First-principles data

Ca2Mn2O2SSe (space group P1), neutral Mn vacancy (9-fold site), 32-atom cell by DFT (PBEsol) (remark: doubtful: it relaxed to a cell whose proportions differ from the given one's by over 8%) → net spin magnetic moment per cell 3 μ_B, highest spin moment of any atom 3.535 μ_B
BaO6Cl2 (space group Fdd2), Se substituting for Cl, 1 in 8 by mTASK → net spin magnetic moment per cell 0.999 μ_B, highest spin moment of any atom 0.237 μ_B
MgCd3S3Se (space group P1), Cu_Cd defect (next to 3 S and 1 Se), 1 out of 12 by r2SCAN meta-GGA → net spin magnetic moment per cell 1 μ_B, highest spin moment of any atom 0.406 μ_B
ilmenite-type ZnGeO3 (space group R-3), Co_Ge defect, 1 out of 8 by GAM → net spin magnetic moment per cell 5.001 μ_B, highest spin moment of any atom 3.010 μ_B
Zn2TiO4 (space group P4322), Si substituting for Zn (6-fold site), 1 in 8 by vdW-DF2 (remark: doubtful: the moment doesn't fit the electron count, so bands are partly filled on this k-mesh) → net spin magnetic moment per cell 0.961 μ_B, highest spin moment of any atom 0.755 μ_B
KFeFCl2 (space group P4/mmm), O_F defect, 1 out of 6 by r2SCAN meta-GGA (remark: doubtful) → net spin magnetic moment per cell 0.000 μ_B, highest spin moment of any atom 3.454 μ_B
chalcopyrite CuGaSe2 (space group I-42d), Hf substituting for Cu, 1 in 8 by vdW-DF2 → net spin magnetic moment per cell 0.946 μ_B, highest spin moment of any atom 0.324 μ_B
SiO2 (space group Ibam), Re_Si defect (site 1 of 2), 1 out of 12 by r2SCAN meta-GGA → net spin magnetic moment per cell 1 μ_B
rocksaline MgMoN2, Lu_Mo defect, 1 out of 8 by r2SCAN meta-GGA (remark: doubtful) → net spin magnetic moment per cell 0.440 μ_B, highest spin moment of any atom 0.104 μ_B
UOTe (space group P4/nmm), Cl_O defect, 1 out of 8 by r2SCAN meta-GGA → net spin magnetic moment per cell 17.01 μ_B, highest spin moment of any atom 2.201 μ_B
Cd4Hg4S5Te3 (space group Pm), Bi substituting for Te (site 1 of 3), 1 in 6 by HSE06 hybrid DFT (remark: doubtful) → net spin magnetic moment per cell 0.500 μ_B, highest spin moment of any atom 0.143 μ_B
B20 RuGe (space group P213), Co substituting for Ru, 1 in 16 by r2SCAN meta-GGA (remark: doubtful: the moment doesn't fit the electron count, so bands are partly filled on this k-mesh) → net spin magnetic moment per cell 1.522 μ_B, highest spin moment of any atom 1.403 μ_B
Ga8Te3Se4S (space group P1), As_Se defect (site 3 of 4), 1 out of 8 by M06-SX (remark: doubtful) → net spin magnetic moment per cell 0.500 μ_B, highest spin moment of any atom 0.103 μ_B
H3SBr (space group R3m), neutral H vacancy, 35-atom cell by SCAN+rVV10 → net spin magnetic moment per cell 0.998 μ_B, highest spin moment of any atom 0.365 μ_B
Mg3In2O6 (space group R3m), Pb_In defect (5-fold site), 1 out of 6 by DFT-LDA (remark: doubtful: the cells may differ in a second way, such as a distortion that only some of them made, so their differences needn't come from the stated change) → net spin magnetic moment per cell 0.124 μ_B, highest spin moment of any atom 0.053 μ_B
Mg2CuGaSe4 (space group I-42m), I_Se defect, 1 out of 20 by DFT-LDA (remark: doubtful) → net spin magnetic moment per cell 0.345 μ_B, highest spin moment of any atom 0.077 μ_B